[r2SCAN meta-GGA] Y3Co2B2N3 in I4/mmm, No. 139: 450 nm reflectance = 35 %, 550 nm reflectance = 36 %, 633 nm reflectance = 37 %, 650 nm reflectance = 37 %
[r2SCAN meta-GGA] Ca3LaIn2 in Pmc21, No. 26: 450 nm reflectance = 48 %, 550 nm reflectance = 54 %, 633 nm reflectance = 58 %, 650 nm reflectance = 58 %
[r2SCAN meta-GGA] Sc4Rh3Ag in P4/mmm: 450 nm reflectance = 30 %, 550 nm reflectance = 43 %, 633 nm reflectance = 57 %, 650 nm reflectance = 59 %
[r2SCAN meta-GGA] SrPdZrS3 in P21/m, No. 11: 450 nm reflectance = 31 %, 550 nm reflectance = 29 %, 633 nm reflectance = 27 %, 650 nm reflectance = 27 %
[r2SCAN meta-GGA] YbAu2In4 in P21/m, No. 11: 450 nm reflectance = 64 %, 550 nm reflectance = 65 %, 633 nm reflectance = 65 %, 650 nm reflectance = 64 %
[r2SCAN meta-GGA] ScCu2Zn4 in I4/mmm, No. 139: 450 nm reflectance = 51 %, 550 nm reflectance = 54 %, 633 nm reflectance = 58 %, 650 nm reflectance = 58 %
[r2SCAN meta-GGA] Zr2RhIr3Si4 in P-4m2, No. 115: 450 nm reflectance = 49 %, 550 nm reflectance = 49 %, 633 nm reflectance = 46 %, 650 nm reflectance = 47 %
[r2SCAN meta-GGA] Ti4TaN4 in I4/m: 450 nm reflectance = 59 %, 550 nm reflectance = 65 %, 633 nm reflectance = 68 %, 650 nm reflectance = 67 %
[r2SCAN+rVV10] Y8Si3Te3Se in R-3m: 450 nm reflectance = 33 %, 550 nm reflectance = 35 %, 633 nm reflectance = 41 %, 650 nm reflectance = 41 %
[r2SCAN meta-GGA] ScCoGa5 in P4/mmm, No. 123: 450 nm reflectance = 59 %, 550 nm reflectance = 54 %, 633 nm reflectance = 51 %, 650 nm reflectance = 51 %
[r2SCAN meta-GGA] TiRuC in P-62m, No. 189: 450 nm reflectance = 52 %, 550 nm reflectance = 55 %, 633 nm reflectance = 54 %, 650 nm reflectance = 53 %
[r2SCAN meta-GGA] Mg5In4 in I4/mmm, No. 139: 450 nm reflectance = 89 %, 550 nm reflectance = 88 %, 633 nm reflectance = 87 %, 650 nm reflectance = 86 %
[r2SCAN meta-GGA] V2FeB2 in P4/mbm, No. 127: 450 nm reflectance = 52 %, 550 nm reflectance = 52 %, 633 nm reflectance = 55 %, 650 nm reflectance = 56 %
[r2SCAN meta-GGA] NiPtCuAl in F-43m, No. 216: 450 nm reflectance = 52 %, 550 nm reflectance = 55 %, 633 nm reflectance = 53 %, 650 nm reflectance = 55 %
[r2SCAN meta-GGA] YMgPd in P-62m: 450 nm reflectance = 45 %, 550 nm reflectance = 62 %, 633 nm reflectance = 62 %, 650 nm reflectance = 63 %
[r2SCAN meta-GGA] TiCoNiSi in F-43m, No. 216: 450 nm reflectance = 46 %, 550 nm reflectance = 42 %, 633 nm reflectance = 38 %, 650 nm reflectance = 40 %